Simulation summary

crystal & symmetry & system & theory & remark & result \\
\hline
Cu2La3O4Se2 & I4/mmm, tetragonal & - & DFT-r2SCAN & - & bulk modulus B_0 60 GPa \\
half-Heusler HfCoSb & F-43m & gap: HSE06, wavelength: 248, period: 100, width: 30, height: 150 & r2SCAN with the gap of HSE06, with independent particles & - & thin-film refractive index (n) at λ = 248 nm 2.68; k_film(248 nm) 2.64 \\
FeGa3As4 (iron gallium arsenide) & P-4m2, tetragonal & carriers: holes & HSE06 with spin-orbit coupling where it matters, at 300 K & without spin-orbit coupling & HSE06 density-of-states hole mass m_dh 4.10 mₑ \\
Ti3Bi6O14Te & Pnc2, orthorhombic & - & DFT-r2SCAN & - & V/N 14.5 Å³ per atom \\